DFT results

dissociation of SiH$_{2}$I* into SiHI* and H* on Si-terminated hexagonal MoSi$_{2}$(10$\bar{1}$1)
functional: rev-vdW-DF2
remark: this method missed its lab check; the surface itself rearranges; no saddle, as the path falls straight to the products
forward barrier on the proposed reaction coordinate, measured from the adsorbed reactant: 0.04 eV

δ-Ni$_{2}$Si(100) (axes b < a < c), Ni-terminated: cyclo[CH(SiCl)CHCHCHCH]* → cyclo[CH(Si)CHCHCHCH]* + Cl*
functional: optB88-vdW//rev-vdW-DF2
remark: the same calculation in rev-vdW-DF2 missed its lab check; no saddle, as the path falls straight to the products
forward barrier on the proposed reaction coordinate, measured from the adsorbed reactant: 0.00 eV

the reaction RuO4* → RuO3* + O* on Ru(0001) precovered with 5.9 O per nm², 1.02 nm² cell
functional: rev-vdW-DF2
remark: this method missed its lab check on clean surfaces' barriers; a bond is so stretched that an adsorbate may be little more than its pieces; an adsorbed state may be short-lived; a ligand has nearly left the adsorbed molecule; no saddle was found on the path
forward barrier on the proposed reaction coordinate, measured from the adsorbed reactant: 0.00 eV

reaction SiFCH3* → SiCH3* + F* on Ru/Si-terminated CsCl-type RuSi(110)
functional: r2SCAN+rVV10//rev-vdW-DF2
remark: the same calculation in rev-vdW-DF2 missed its lab check; no saddle, and the path may rise further; the top lies below the separated reactants or products
forward barrier on the proposed reaction coordinate, measured from the adsorbed reactant: 0.73 eV

reaction AlH2(EtCp)* → AlH(EtCp)* + H* on Al/Ni-terminated NiAl(110)
functional: r2SCAN+rVV10//rev-vdW-DF2
remark: the same calculation in rev-vdW-DF2 missed its lab check; no saddle, as the path falls straight to the products
forward barrier on the proposed reaction coordinate, measured from the adsorbed reactant: 0.09 eV
apparent barrier along the proposed path, referenced to the gas-phase reactant: -2.65 eV

the reaction SiCl* → Cl* + Si* on Mo(111)
functional: RPBE//rev-vdW-DF2
remark: no saddle was found on the path
forward barrier on the proposed reaction coordinate, measured from the adsorbed reactant: 0.00 eV

surface dissociation step SiHCl$_{3}$* + * → SiCl$_{3}$* + H* on Co/Si-terminated CoSi$_{2}$(110)
functional: optB88-vdW//rev-vdW-DF2
remark: the same calculation in rev-vdW-DF2 missed its lab check; it probably has a faster way to split; no saddle was found on the path; the top lies below the separated reactants or products
forward barrier on the proposed reaction coordinate, measured from the adsorbed reactant: -0.05 eV
apparent barrier along the proposed path, referenced to the gas-phase reactant: -0.58 eV

scission of Al(CH$_{3}$)$_{2}$Cl$_{2}$* into Al(CH$_{3}$)$_{2}$Cl* and Cl* on γ-TiAl(110) terminated by Al
functional: RPBE//rev-vdW-DF2
remark: no saddle was found on the path
forward barrier on the proposed reaction coordinate, measured from the adsorbed reactant: 0.85 eV

bond scission of adsorbed W(CH$_{3}$)$_{4}$ that gives W(CH$_{3}$)$_{3}$* and CH$_{3}$* on Si-terminated WSi$_{2}$(112) with the tetragonal crystal structure
functional: RPBE//rev-vdW-DF2
remark: no saddle, as the path falls straight to the products
forward barrier on the proposed reaction coordinate, measured from the adsorbed reactant: 0.02 eV

loss of iodine from SiI$_{2}$N(C(CH$_{3}$)(NCH$_{3}$))(CH$_{3}$)* to form SiIN(C(CH$_{3}$)(NCH$_{3}$))(CH$_{3}$)* and I* on the Si-terminated (111) facet of NiSi$_{2}$
functional: RPBE//rev-vdW-DF2
remark: no saddle was found on the path
forward barrier on the proposed reaction coordinate, measured from the adsorbed reactant: 0.00 eV

reaction SiHI3* → SiHI2* + I* on Si-terminated ZrSi2(021) (axes c < a < b)
functional: rev-vdW-DF2
remark: this method missed its lab check; no saddle, as the path falls straight to the products
forward barrier on the proposed reaction coordinate, measured from the adsorbed reactant: 0.10 eV
apparent barrier along the proposed path, referenced to the gas-phase reactant: -0.72 eV

ligand dissociation Ir(C$_{2}$H$_{4}$)(acac)* → acac* + Ir(C$_{2}$H$_{4}$)* on the (111) facet of Ir, acac: acetylacetonate
functional: optB88-vdW//rev-vdW-DF2
remark: the same calculation in rev-vdW-DF2 missed its lab check; no saddle, and the path may rise further
forward barrier on the proposed reaction coordinate, measured from the adsorbed reactant: 0.45 eV

elementary step SiClI$_{3}$* → SiI$_{3}$* + Cl* on the Si-terminated (210) surface of TiSi (cell with b < c < a)
functional: optB88-vdW//rev-vdW-DF2
remark: the same calculation in rev-vdW-DF2 missed its lab check; an adsorbate has partly split; an earlier saddle may be higher; it probably has a faster way to split; no saddle was found on the path
forward barrier on the proposed reaction coordinate, measured from the adsorbed reactant: 0.09 eV

Co(CO)$_{4}$* fragmentation step giving Co(CO)$_{3}$* + CO* on a CoAl(110) slab with an Al/Co mixed termination
functional: RPBE//rev-vdW-DF2
remark: it probably has a faster way to split; no saddle, as the path falls straight to the products
forward barrier on the proposed reaction coordinate, measured from the adsorbed reactant: 0.09 eV
apparent barrier along the proposed path, referenced to the gas-phase reactant: -2.32 eV

CH$_{3}$C(O)CHC(CH$_{2}$)O ligand transfer from adsorbed Co(CH$_{3}$C(O)CHC(CH$_{2}$)O)(acac) to the Co(0001) surface leaving adsorbed Co(acac), acac: acetylacetonate
functional: rev-vdW-DF2
remark: this method missed its lab check; no saddle, and the path may rise further
forward barrier on the proposed reaction coordinate, measured from the adsorbed reactant: 0.75 eV

reaction Al(CH3CH(CH2)CH3)2(Cp)* → Al(CH3CH(CH2)CH3)2* + (Cp)* on Al-terminated RuAl(100)
functional: rev-vdW-DF2
remark: this method missed its lab check; no saddle, and the path may rise further
forward barrier on the proposed reaction coordinate, measured from the adsorbed reactant: 0.11 eV
apparent barrier along the proposed path, referenced to the gas-phase reactant: -1.73 eV

ligand loss from adsorbed Rh(cyclo[C(CH$_{2}$)CHCHCHCH])(chd) to give Rh(chd)* and cyclo[C(CH$_{2}$)CHCHCHCH]* on Rh(111), chd: 1,3-cyclohexadiene
functional: RPBE//rev-vdW-DF2
remark: no saddle, as the path falls straight to the products
forward barrier on the proposed reaction coordinate, measured from the adsorbed reactant: 0.18 eV

loss of one Br atom from adsorbed Al(CH$_{3}$)$_{3}$Br to the W(110) surface, leaving Al(CH$_{3}$)$_{3}$* and Br*
functional: r2SCAN+rVV10//rev-vdW-DF2
remark: the same calculation in rev-vdW-DF2 missed its lab check; a bond is so stretched that an adsorbate may be little more than its pieces; no saddle, as the path falls straight to the products; further bonds break past the saddle
forward barrier on the proposed reaction coordinate, measured from the adsorbed reactant: 0.15 eV

breakdown of COH already adsorbed on Al/Sc-terminated Al$_{3}$Sc(111) into OH* and adsorbed C
functional: RPBE//rev-vdW-DF2
remark: no saddle, as the path falls straight to the products
forward barrier on the proposed reaction coordinate, measured from the adsorbed reactant: 0.65 eV

reaction Si2H6* → 2 SiH3* on Si-terminated C54-TiSi2(111)
functional: r2SCAN+rVV10//rev-vdW-DF2
remark: the same calculation in rev-vdW-DF2 missed its lab check; no saddle, as the path falls straight to the products
forward barrier on the proposed reaction coordinate, measured from the adsorbed reactant: 0.32 eV
apparent barrier along the proposed path, referenced to the gas-phase reactant: -0.29 eV

Al(C$_{2}$H$_{5}$)$_{3}$* fragmentation step giving Al(C$_{2}$H$_{5}$)$_{2}$* + C$_{2}$H$_{5}$* on an IrAl(110) slab with an Al/Ir mixed termination
functional: rev-vdW-DF2
remark: this method missed its lab check; a bond is so stretched that an adsorbate may be little more than its pieces; it probably has a faster way to split; no saddle, as the path falls straight to the products; the top lies below the separated reactants or products
forward barrier on the proposed reaction coordinate, measured from the adsorbed reactant: -0.02 eV

reaction Cu(CF3C(O)CC(CF3)O)(vtms)* → Cu(vtms)* + CF3C(O)CC(CF3)O* on Cu(111), vtms: vinyltrimethylsilane, SiC5H12
functional: rev-vdW-DF2
remark: this method missed its lab check; no saddle was found on the path; the top lies below the separated reactants or products
forward barrier on the proposed reaction coordinate, measured from the adsorbed reactant: 0.04 eV

reaction Ti(CH3CH(CH3)O)3(NH)* → Ti(CH3CH(CH3)OH)(CH3CH(CH3)O)2N* on N/Ti-terminated TiN(100)
functional: rev-vdW-DF2
remark: this method missed its lab check; no saddle, and the path may rise further
forward barrier on the proposed reaction coordinate, measured from the adsorbed reactant: 1.60 eV

reaction Rh(CH2CHCH2)* → Rh* + CH2CHCH2* on Si-terminated MnP-type RhSi(011) (axes b < a < c)
functional: r2SCAN+rVV10//rev-vdW-DF2
remark: the same calculation in rev-vdW-DF2 missed its lab check; no saddle was found on the path
forward barrier on the proposed reaction coordinate, measured from the adsorbed reactant: 1.14 eV